A substitutional indium impurity at the scandium site (InSc) in MnSc2S4 (#141) (substitution level 1/8) was studied in PBEsol (remark: not the ground state), where its lattice constant a equals 7.414 Å, its lattice constant c equals 10.47 Å, its mean distance from the doped site to its 6 nearest neighbours equals 2.615 Å and its change in volume per atom equals 0.768 %.

Within r2SCAN, AgRuO3 (#47) is found to have a lattice constant a of 3.074 Å, a lattice constant b of 3.636 Å and a lattice constant c of 5.346 Å.

Al2TiSr3O9 (#164) was studied in r2SCAN, where its lattice constant a equals 5.420 Å and its lattice constant c equals 6.645 Å.

Within r2SCAN, ZnCo8Zr3 (#8) is found to have a lattice constant a of 8.397 Å, a lattice constant b of 4.848 Å and a lattice constant c of 8.414 Å.

Nb3Ru5Co2Ag2 (Pm) was studied in PBEsol, where its lattice constant a equals 5.464 Å, its lattice constant b equals 3.802 Å and its lattice constant c equals 8.588 Å.

Within r2SCAN, ordered In0.25Ga0.25Al0.5P (#160) is found to have a lattice constant a of 3.937 Å and a lattice constant c of 38.74 Å.

ordered CuIn0.5Ga0.5O2 (#44) was studied in r2SCAN, where its lattice constant a equals 3.129 Å, its lattice constant b equals 22.95 Å and its lattice constant c equals 5.462 Å.

Within r2SCAN, Ag substituting for Pd in delta-Pd2Al3 (P-3m1) (8.33% Ag) is found to have a lattice constant a of 4.219 Å, a lattice constant c of 5.194 Å, a mean distance from the doped site to its 11 nearest neighbours of 2.741 Å and a change in volume per atom of 0.765 %.

Within PBEsol, a substitutional zirconium impurity at the calcium site (ZrCa) in ordered Ba0.5Sr0.25Ca0.25 (#8) (substitution level 1/9) is found to have a lattice constant a of 7.152 Å, a lattice constant b of 4.132 Å, a lattice constant c of 13.78 Å, a mean distance from the doped site to its 12 nearest neighbours of 3.917 Å and a change in volume per atom of -2.757 %.

Within r2SCAN, Ca2MgRuO6 (C2/m) is found to have a lattice constant a of 9.356 Å, a lattice constant b of 5.442 Å and a lattice constant c of 5.477 Å.

Ru substituting for Rh (site 1 of 2) in La8Rh5Co (I-4) (1 in 10) was studied in r2SCAN, where its lattice constant a equals 8.879 Å, its lattice constant c equals 9.066 Å, its mean distance from the doped site to its 4 nearest neighbours equals 2.778 Å and its change in volume per atom equals -0.285 %.

A substitutional zinc impurity at the manganese site (ZnMn) in MnLaSiN (#129) (substitution level 1/8) was studied in r2SCAN, where its lattice constant a equals 3.837 Å, its lattice constant c equals 8.681 Å, its mean distance from the doped site to its 4 nearest neighbours equals 2.467 Å and its change in volume per atom equals 0.267 %.